{"compound": "amorphous In-Zn oxide (In:Zn = 5:1)", "system": "O atom (bonded to 3 In; 2.88 Å from the defect) at interstitial H (charge -1; as a hydroxyl; nearest metals In at 2.7 Å, In at 2.7 Å, In at 2.9 Å, In at 3.3 Å and In at 3.3 Å)", "method": "DFT (r2SCAN)", "remark": "such values missed their lab check; a learned potential made the glass; metals trap two of the electrons, and in HSE06 such forms are almost never as stable as charge +1; includes a lasting rearrangement of the glass", "quadrupole coupling C_Q of ¹⁷O [MHz]": 3.43, "field-gradient asymmetry η": 0.02}
{"compound": "amorphous In-Ga-Zn oxide (In:Ga:Zn = 1:4:1)", "system": "O atom (bonded to 1 In, 2 Ga and 1 Zn; to 2 Ga and 1 Zn without the defect; 3.52 Å from the defect) at an O vacancy holding two H (charge +2; as one H on metal and a hydroxyl; the missing O was bonded to 2 Ga and 1 Zn; nearest metals Ga at 1.8 Å, Ga at 1.9 Å, Zn at 2.6 Å, Ga at 2.9 Å and Ga at 3.7 Å)", "method": "LAK on r2SCAN geometries", "remark": "such values missed their lab check; a learned potential made the glass; the sign means little, as η is near 1", "quadrupole coupling C_Q of ¹⁷O [MHz]": -3.84}
{"compound": "In-Ga-Zn oxide (amorphous, 2:3:1 metal atomic ratio)", "system": "O atom (bonded to 1 In and 2 Ga; to 1 In, 2 Ga and 1 Zn without the defect; 2.38 Å from the defect) at interstitial H (charge +1; as a hydroxyl; nearest metals Zn at 2.5 Å, In at 2.7 Å, Zn at 2.7 Å, In at 2.8 Å and Ga at 3.1 Å)", "method": "LAK on r2SCAN geometries", "remark": "such values missed their lab check; a learned potential made the glass; includes a lasting rearrangement of the glass; the sign means little, as η is near 1", "quadrupole coupling C_Q of ¹⁷O [MHz]": -1.64}
{"compound": "amorphous In-Ga oxide (In:Ga = 1:5)", "system": "O atom (bonded to 2 In and 1 Ga at 1.80 to 2.18 Å), defect-free, quenched sample 8", "method": "DFT (r2SCAN)", "remark": "such values missed their lab check; a learned potential made the glass", "quadrupole coupling C_Q of ¹⁷O [MHz]": 3.80, "field-gradient asymmetry η": 0.69}
{"compound": "In-Ga-Zn oxide (amorphous, 2:1:3 metal atomic ratio)", "system": "O atom (bonded to 2 In and 1 Zn; to 3 In and 1 Zn without the defect; 2.09 Å from the defect) at an O vacancy (charge +2; the missing O was bonded to 3 In and 1 Zn; nearest metals Zn at 2.1 Å, In at 2.2 Å, In at 2.4 Å, In at 2.6 Å and In at 3.5 Å)", "method": "DFT (r2SCAN)", "remark": "such values missed their lab check; a learned potential made the glass; includes a lasting rearrangement of the glass", "quadrupole coupling C_Q of ¹⁷O [MHz]": 5.93, "field-gradient asymmetry η": 0.15}
{"compound": "amorphous In-Zn mixed oxide with a molar In-to-Zn ratio of 2:1", "system": "O atom (bonded to 3 In and 1 Zn; 3.93 Å from the defect) at interstitial H (charge +1; as a hydroxyl; nearest metals In at 2.6 Å, In at 2.6 Å, In at 2.6 Å, In at 2.7 Å and Zn at 2.8 Å)", "method": "HSE06 on r2SCAN geometries", "remark": "such values missed their lab check; a learned potential made the glass; includes a lasting rearrangement of the glass", "quadrupole coupling C_Q of ¹⁷O [MHz]": 4.27}
{"compound": "In-Ga-Zn oxide (amorphous, 1:1:2 metal atomic ratio)", "system": "O atom (bonded to 2 In and 1 Zn at 1.89 to 2.13 Å), defect-free, melt-quenched sample 8", "method": "DFT (r2SCAN)", "remark": "such values missed their lab check; a learned potential made the glass", "quadrupole coupling C_Q of ¹⁷O [MHz]": 3.85, "field-gradient asymmetry η": 0.71}
{"compound": "In-Ga-Zn oxide (amorphous, 10:1:1 metal atomic ratio)", "system": "O atom (bonded to 3 In and 1 Zn; 3.33 Å from the defect) at interstitial H (charge -1; as H on metal; nearest metals In at 1.7 Å, Zn at 2.2 Å, Ga at 3.0 Å, In at 3.1 Å and In at 3.5 Å)", "method": "DFT (r2SCAN)", "remark": "such values missed their lab check; a learned potential made the glass; usually not the lowest form at this charge; includes a lasting rearrangement of the glass", "quadrupole coupling C_Q of ¹⁷O [MHz]": 2.42, "field-gradient asymmetry η": 0.24}
{"compound": "amorphous Ga-Zn mixed oxide with a molar Ga-to-Zn ratio of 2:1", "system": "O atom (bonded to 2 Ga and 1 Zn; 3.73 Å from the defect) at an O vacancy holding two H (charge 0; as two H on metals; the missing O was bonded to 2 Ga and 1 Zn; nearest metals Ga at 1.7 Å, Ga at 1.9 Å, Zn at 2.0 Å, Zn at 3.0 Å and Ga at 3.1 Å)", "method": "DFT (r2SCAN)", "remark": "such values missed their lab check; a learned potential made the glass", "quadrupole coupling C_Q of ¹⁷O [MHz]": 5.31, "field-gradient asymmetry η": 0.20}
{"compound": "In-Ga-Zn oxide (amorphous, 2:1:2 metal atomic ratio)", "system": "O atom (bonded to 3 In and 1 Ga; 2.98 Å from the defect) at interstitial H (charge -1; as H on metal; nearest metals Zn at 1.6 Å, Ga at 1.8 Å, In at 2.8 Å, In at 3.1 Å and In at 3.3 Å)", "method": "HSE06 on r2SCAN geometries", "remark": "such values missed their lab check; a learned potential made the glass; usually not the lowest form at this charge", "quadrupole coupling C_Q of ¹⁷O [MHz]": 4.50}
{"compound": "amorphous In-Zn mixed oxide with a molar In-to-Zn ratio of 1:1", "system": "O atom (bonded to 3 In and 1 Zn; 3.26 Å from the defect) at an O vacancy holding one H (charge -1; as H on metal; the missing O was bonded to 1 In and 2 Zn; nearest metals Zn at 1.8 Å, In at 2.4 Å, Zn at 2.4 Å, In at 3.4 Å and Zn at 3.7 Å)", "method": "LAK on r2SCAN geometries", "remark": "such values missed their lab check; a learned potential made the glass; it may ionize in a larger cell; metals trap two of the electrons, and in HSE06 such forms are almost never as stable as charge +1; the sign means little, as η is near 1", "quadrupole coupling C_Q of ¹⁷O [MHz]": 2.48}
{"compound": "amorphous Ga-Zn mixed oxide with a molar Ga-to-Zn ratio of 1:5", "system": "O atom (bonded to 2 Ga and 1 Zn at 1.83 to 1.96 Å), defect-free, melt-quenched sample 4", "method": "DFT (r2SCAN)", "remark": "such values missed their lab check; a learned potential made the glass", "quadrupole coupling C_Q of ¹⁷O [MHz]": 4.92, "field-gradient asymmetry η": 0.66}
{"compound": "In-Ga-Zn oxide (amorphous, 1:2:1 metal atomic ratio)", "system": "O atom (bonded to 1 In and 2 Ga at 1.84 to 2.26 Å), defect-free, melt-quenched sample 5", "method": "HSE06 on r2SCAN geometries", "remark": "such values missed their lab check; a learned potential made the glass", "quadrupole coupling C_Q of ¹⁷O [MHz]": 6.29}
{"compound": "In-Ga-Zn oxide (amorphous, 3:2:1 metal atomic ratio)", "system": "O atom (bonded to 4 In; 3.26 Å from the defect) at interstitial H (charge -1; as a hydroxyl; nearest metals Ga at 2.6 Å, Ga at 2.6 Å, In at 2.6 Å, Ga at 2.6 Å and In at 2.7 Å)", "method": "DFT (r2SCAN)", "remark": "such values missed their lab check; a learned potential made the glass; it may ionize in a larger cell; metals trap two of the electrons, and in HSE06 such forms are almost never as stable as charge +1", "quadrupole coupling C_Q of ¹⁷O [MHz]": 1.68, "field-gradient asymmetry η": 0.81}
{"compound": "amorphous In-Ga mixed oxide with a molar In-to-Ga ratio of 1:2", "system": "O atom (bonded to 3 Ga; 3.73 Å from the defect) at interstitial H (charge -1; as H on metal; nearest metals Ga at 1.5 Å, In at 2.7 Å, Ga at 2.8 Å, Ga at 3.5 Å and Ga at 3.6 Å)", "method": "LAK on r2SCAN geometries", "remark": "such values missed their lab check; a learned potential made the glass; usually not the lowest form at this charge; includes a lasting rearrangement of the glass", "quadrupole coupling C_Q of ¹⁷O [MHz]": 4.25}
{"compound": "In-Ga-Zn oxide (amorphous, 4:1:1 metal atomic ratio)", "system": "O atom (neighbours Ga at 1.90 Å (which has 4 O), In at 2.23 Å (5 O), In at 2.26 Å (6 O), In at 2.28 Å (6 O); 3.59 Å from the defect) at an O vacancy with one H 4.2 Å away (charge -1; as H on metal; the missing O was bonded to 1 In and 2 Ga; the metals nearest to the vacant site are Zn at 1.7 Å, In at 1.8 Å, In at 2.3 Å, In at 2.4 Å and Ga at 3.5 Å)", "method": "LAK on r2SCAN geometries", "remark": "such values missed their lab check; a learned potential made the glass; metals trap two of the electrons, and in HSE06 such forms are almost never as stable as charge +1", "quadrupole coupling C_Q of ¹⁷O [MHz]": 2.04, "field-gradient asymmetry η": 0.17}
{"compound": "amorphous-phase Ga₂O₃", "system": "O atom (neighbours Ga at 1.84 Å (which has 4 O), Ga at 1.91 Å (4 O), Ga at 2.01 Å (3 O); 2.95 Å from the defect) at an O vacancy (charge 0; the missing O was bonded to 3 Ga; nearest metals Ga at 1.4 Å, Ga at 1.5 Å, Ga at 2.3 Å, Ga at 3.3 Å and Ga at 3.3 Å)", "method": "LAK on r2SCAN geometries", "remark": "such values missed their lab check; a learned potential made the glass", "quadrupole coupling C_Q of ¹⁷O [MHz]": 5.70, "field-gradient asymmetry η": 0.51}
{"compound": "amorphous In-Ga-Zn oxide (In:Ga:Zn = 3:1:1)", "system": "O atom (bonded to 3 In and 1 Zn; 3.44 Å from the defect) at an O vacancy with one H 3.9 Å away (charge -1; as H on metal; the missing O was bonded to 2 In and 1 Zn; the metals nearest to the vacant site are Ga at 1.1 Å, Zn at 1.8 Å, Zn at 2.0 Å, In at 3.3 Å and Zn at 3.4 Å)", "method": "DFT (r2SCAN)", "remark": "such values missed their lab check; a learned potential made the glass; it may ionize in a larger cell; metals trap two of the electrons, and in HSE06 such forms are almost never as stable as charge +1", "quadrupole coupling C_Q of ¹⁷O [MHz]": -1.80, "field-gradient asymmetry η": 0.47}
{"compound": "amorphous In-Ga mixed oxide with a molar In-to-Ga ratio of 2:1", "system": "O atom (bonded to 3 In; 3.75 Å from the defect) at interstitial H (charge -1; as a hydroxyl; nearest metals Ga at 2.4 Å, In at 2.5 Å, In at 2.7 Å, In at 2.9 Å and In at 3.0 Å)", "method": "DFT (r2SCAN)", "remark": "such values missed their lab check; a learned potential made the glass; the structure isn't a minimum in HSE06; it may ionize in a larger cell; metals trap two of the electrons, and in HSE06 such forms are almost never as stable as charge +1", "quadrupole coupling C_Q of ¹⁷O [MHz]": 5.71, "field-gradient asymmetry η": 0.20}
{"compound": "In-Ga-Zn oxide (amorphous, 2:1:1 metal atomic ratio)", "system": "O atom (bonded to 3 In and 1 Ga; 3.12 Å from the defect) at two interstitial H from a split H2 (charge 0; as one H on metal and a hydroxyl; the metals nearest to either H are In at 1.7 Å, Zn at 2.5 Å, Ga at 2.6 Å, In at 2.6 Å and Ga at 3.0 Å)", "method": "DFT (r2SCAN)", "remark": "such values missed their lab check; a learned potential made the glass; the structure isn't a minimum in HSE06", "quadrupole coupling C_Q of ¹⁷O [MHz]": 2.98, "field-gradient asymmetry η": 0.47}
{"compound": "amorphous-phase In₂O₃", "system": "O atom (bonded to 4 In; 3.04 Å from the defect) (the higher in coupling of 2 such) at an O vacancy holding one H (charge +1; as H on metal; the missing O was bonded to 4 In; nearest metals In at 2.0 Å, In at 2.4 Å, In at 2.5 Å, In at 2.6 Å and In at 3.4 Å)", "method": "DFT (r2SCAN)", "remark": "such values missed their lab check; a learned potential made the glass", "quadrupole coupling C_Q of ¹⁷O [MHz]": 2.14, "field-gradient asymmetry η": 0.59}
{"compound": "amorphous In-Ga mixed oxide with a molar In-to-Ga ratio of 1:1", "system": "O atom (bonded to 1 In and 2 Ga; 2.57 Å from the defect) at an O vacancy holding one H (charge -1; as H on metal; the missing O was bonded to 2 In and 2 Ga; nearest metals Ga at 1.9 Å, In at 2.1 Å, In at 2.2 Å, Ga at 2.3 Å and Ga at 3.6 Å)", "method": "DFT (r2SCAN)", "remark": "such values missed their lab check; a learned potential made the glass; metals trap two of the electrons, and in HSE06 such forms are almost never as stable as charge +1", "quadrupole coupling C_Q of ¹⁷O [MHz]": 6.18, "field-gradient asymmetry η": 0.43}
{"compound": "amorphous Ga-Zn mixed oxide with a molar Ga-to-Zn ratio of 1:2", "system": "O atom (bonded to 1 Ga and 2 Zn at 1.84 to 1.90 Å), defect-free, melt-quenched sample 5", "method": "HSE06 on r2SCAN geometries", "remark": "such values missed their lab check; a learned potential made the glass", "quadrupole coupling C_Q of ¹⁷O [MHz]": 4.03}
{"compound": "a-InGaZnO₄ obtained at a quenching rate of 270 K ps⁻¹", "system": "O atom (bonded to 1 In and 2 Zn; 3.42 Å from the defect) at interstitial H (charge -1; as a hydroxyl; nearest metals In at 2.4 Å, In at 2.6 Å, Zn at 2.6 Å, Zn at 2.8 Å and Ga at 2.9 Å)", "method": "LAK on r2SCAN geometries", "remark": "such values missed their lab check; a learned potential made the glass; it may ionize in a larger cell; metals trap two of the electrons, and in HSE06 such forms are almost never as stable as charge +1; includes a lasting rearrangement of the glass", "quadrupole coupling C_Q of ¹⁷O [MHz]": 2.48}
{"compound": "In-Ga-Zn oxide (amorphous, 1:1:4 metal atomic ratio)", "system": "O atom (bonded to 1 In and 2 Zn; to 1 In and 3 Zn without the defect; 2.88 Å from the defect) at an O vacancy holding one H (charge -1; as H on metal; the missing O was bonded to 1 In and 3 Zn; nearest metals Zn at 1.7 Å, Zn at 1.9 Å, Zn at 2.0 Å, In at 2.4 Å and Zn at 3.6 Å)", "method": "LAK on r2SCAN geometries", "remark": "such values missed their lab check; a learned potential made the glass; it may ionize in a larger cell; metals trap two of the electrons, and in HSE06 such forms are almost never as stable as charge +1; includes a lasting rearrangement of the glass; the sign means little, as η is near 1", "quadrupole coupling C_Q of ¹⁷O [MHz]": 5.08}
{"compound": "amorphous Ga-Zn oxide (Ga:Zn = 1:1)", "system": "O atom (bonded to 2 Ga and 2 Zn; 3.49 Å from the defect) at interstitial H (charge +1; as a hydroxyl; nearest metals Zn at 2.3 Å, Ga at 2.6 Å, Ga at 2.6 Å, Zn at 2.6 Å and Zn at 2.7 Å)", "method": "HSE06 on r2SCAN geometries", "remark": "such values missed their lab check; a learned potential made the glass; the sign means little, as η is near 1", "quadrupole coupling C_Q of ¹⁷O [MHz]": -2.25}
{"compound": "amorphous In-Ga mixed oxide with a molar In-to-Ga ratio of 3:1", "system": "O atom (neighbours Ga at 1.89 Å (which has 4 O), Ga at 1.99 Å (5 O), In at 2.20 Å (6 O), In at 2.31 Å (7 O); 2.47 Å from the defect) at interstitial H (charge -1; as H on metal; nearest metals Ga at 1.7 Å, In at 2.0 Å, Ga at 2.6 Å, In at 3.6 Å and Ga at 3.7 Å)", "method": "LAK on r2SCAN geometries", "remark": "such values missed their lab check; a learned potential made the glass; usually not the lowest form at this charge", "quadrupole coupling C_Q of ¹⁷O [MHz]": -1.79, "field-gradient asymmetry η": 0.74}
{"compound": "amorphous In-Zn oxide (In:Zn = 1:5)", "system": "O atom (bonded to 1 In and 2 Zn; to 2 In and 2 Zn without the defect; 2.34 Å from the defect) at an O vacancy (charge +2; the missing O was bonded to 1 In and 2 Zn; nearest metals In at 2.1 Å, Zn at 2.3 Å, Zn at 2.4 Å, Zn at 3.1 Å and Zn at 3.1 Å)", "method": "LAK on r2SCAN geometries", "remark": "such values missed their lab check; a learned potential made the glass", "quadrupole coupling C_Q of ¹⁷O [MHz]": 3.92}
{"compound": "amorphous Ga-Zn mixed oxide with a molar Ga-to-Zn ratio of 5:1", "system": "O atom (bonded to 2 Ga at 1.79 Å), defect-free, melt-quenched sample 8", "method": "DFT (r2SCAN)", "remark": "such values missed their lab check; a learned potential made the glass; the sign means little, as η is near 1", "quadrupole coupling C_Q of ¹⁷O [MHz]": 4.37, "field-gradient asymmetry η": 0.94}
{"compound": "amorphous In-Zn mixed oxide with a molar In-to-Zn ratio of 1:2", "system": "O atom (bonded to 1 In and 3 Zn at 1.95 to 2.15 Å), defect-free, melt-quenched sample 7", "method": "DFT (r2SCAN)", "remark": "such values missed their lab check; a learned potential made the glass; the sign means little, as η is near 1", "quadrupole coupling C_Q of ¹⁷O [MHz]": 1.90, "field-gradient asymmetry η": 0.91}
{"compound": "amorphous In-Ga-Zn oxide (In:Ga:Zn = 1:3:2)", "system": "O atom (bonded to 2 Ga and 1 Zn at 1.82 to 1.98 Å), defect-free, quenched sample 8", "method": "DFT (r2SCAN)", "remark": "such values missed their lab check; a learned potential made the glass", "quadrupole coupling C_Q of ¹⁷O [MHz]": 5.40, "field-gradient asymmetry η": 0.38}
{"compound": "In-Ga-Zn oxide (amorphous, 4:2:3 metal atomic ratio)", "system": "O atom (bonded to 3 In and 1 Zn; 2.62 Å from the defect) at an O vacancy holding one H (charge -1; as H on metal; the missing O was bonded to 2 In and 1 Ga; nearest metals In at 1.8 Å, In at 1.8 Å, Ga at 2.1 Å, In at 3.1 Å and Ga at 3.2 Å)", "method": "HSE06 on r2SCAN geometries", "remark": "such values missed their lab check; a learned potential made the glass; it may ionize in a larger cell; metals trap two of the electrons, and in HSE06 such forms are almost never as stable as charge +1", "quadrupole coupling C_Q of ¹⁷O [MHz]": -1.78}